Formula	System	Theory	Remark	¹⁷O C_Q [MHz]	Asymmetry parameter η of the electric field gradient tensor
amorphous-phase InGaZnO4	O atom (bonded to 4 In; 3.59 Å from the defect) at an O vacancy (charge 0; the missing O was bonded to 1 In and 2 Zn; nearest metals Zn at 1.9 Å, In at 1.9 Å, Zn at 2.3 Å, Ga at 2.8 Å and Ga at 3.0 Å)	DFT-r2SCAN	such values missed their lab check; a learned potential made the glass	3.50	0.24